Simulation summary

LaPd2B2C (I4/mmm)
functional: DFT-r2SCAN
formation energy per atom: -0.58 eV atom⁻¹

Fe5B2 (Cmmm)
functional: DFT-r2SCAN
bulk modulus: 208 GPa

Ca35PdN12Te18 (P1)
functional: DFT-r2SCAN
bulk modulus: 49 GPa

ordered Zr0.75Ti0.25Ta2N4 (Amm2), NM calculation
functional: DFT-r2SCAN
volumetric mass density: 10.73 g/cm^3
cohesive energy per atom: 7.19 eV atom⁻¹
electronic density of states at the Fermi level N(E_F): 0.288 per eV per atom

Cs3As5O9 (P31m)
functional: DFT-HSE06
calculated bandgap energy: 4.42 eV

ordered Cu2Cd0.5Zn0.5SnS4 (C2)
functional: DFT-HSE06
formation energy per atom: -0.56 eV atom⁻¹

Rh6CuGa5 (Cmmm), (010) surface
functional: DFT-r2SCAN
E_surf: 1.71 J m⁻²

ThRh2In2 (Cmc21)
functional: DFT-r2SCAN
volumetric mass density: 10.46 g/cm^3
energy relative to competing phases: 5 meV/atom
cohesive energy per atom: 5.05 eV atom⁻¹
electronic density of states at the Fermi level N(E_F): 0.41 per eV per atom

wurtzite gallium(III) arsenide (P63mc)
functional: r2SCAN+rVV10, averaged at 300 K
average effective mass of holes: 0.54 m₀
observed: GaAs (F-43m): hole mass = 0.5 m_e (averaged)

Lu2MgTe4 (P2/m)
functional: the study of doping limits (r2SCAN+rVV10, against HSE06's band edges)
E_pin(p-type) − E_VBM: 0.25 eV
n-type doping limit below the conduction band minimum: -0.34 eV
larger of the doping-limit offsets E_C − E_lim(n) and E_lim(p) − E_V: 0.25 eV

Ta5GeSi2 (I4/mcm), (112) surface
functional: DFT-r2SCAN
remark: on the Ta2Si side of (112), next to Ta
E_a(H2O* dissociation, r2SCAN): 0.30 eV
transition-state (TS) energy for H2O splitting at the r2SCAN level: -0.842 eV
final-state energy for H2O dissociation onto adjacent sites (r2SCAN): -2.85 eV

Mn3NiP2 (Pmc21), (010) surface
functional: RPBE
RPBE molecular adsorption energy of N2: -0.14 eV